Computed values

| Compound | Space group | Method | Remark | E_form [eV atom⁻¹] | experiment |
|---|---|---|---|---|---|
| LiSc₂O₃H | Immm | PBEsol | - | -2.5 | - |
| RuCu₃ | I4/mmm | optPBE-vdW | - | 0.3 | - |
| MgPb₃S₂Se₂ | R3m | r2SCAN | - | -0.9 | - |
| Li₂MgPbSe₃S | P1 | r2SCAN | - | -1.0 | - |
| ZrRhCoAl | F4̄3m | RPA@PBEsol | not the ground state; doubtful: it includes the strain energy of another functional's geometry | -0.7 | - |
| Ge₃SeS₅ | R3 | MS2 | doubtful: it includes the strain energy of another functional's geometry | -0.3 | - |
| Sn2S2SeTe | P3m1 | rVV10 | - | -0.3 | - |
| Ti₂RuMoC₄ | P2/m | LAK | doubtful: it includes the strain energy of another functional's geometry | -0.3 | - |
| BaLa2Se3 | P-3m1 | optB86b-vdW | - | -2.1 | - |
| Ge2BiGaTe5 | Cm | MACE-MPA-0 (machine-learned potential) | - | -0.1 | - |
| Ta₃Ru | P4/mmm | HSE06 | doubtful: it includes the strain energy of another functional's geometry | -0.4 | - |
| MgSiSb₂ | Cm | LDA | - | 0.0 | - |
| InSb | I4/m | LDA | doubtful: it includes the strain energy of another functional's geometry | 0.0 | InSb (F-43m): formation enthalpy -7.44 kcal/mol (298 K) |
| Sc₄BiSb₃ | Cmmm | mBEEF | - | -1.0 | - |
| Ba2SrZr3O9 | P63/mmc | r2SCAN | - | -3.5 | - |
| MoPt₃ | P6₃/mmc | rSCAN | doubtful: it includes the strain energy of another functional's geometry | -0.2 | - |
| AgCuZnSnTe₄ | I4̄ | PET-MAD-S 1.6 (machine-learned potential) | - | -0.3 | - |
| MgLiCuSnS₄ | I4̄ | r2SCAN | - | -1.0 | - |
| Ba₅SrS₂Se₄ | C2/m | LDA | doubtful: it includes the strain energy of another functional's geometry | -2.1 | - |
| CsZn₂ | Imma | r2SCAN | - | 0.1 | - |
| RbMgZnBO3Br2 | R3 | r2SCAN | - | -2.2 | - |
| Si₂CGe | P6₃mc | N12 | - | 0.4 | - |
| Sc₃Ru₂Cu | Cmmm | PBEsol | - | -0.5 | - |
| Mg2Zn3Se4Te | Imm2 | PBEsol | - | -0.8 | - |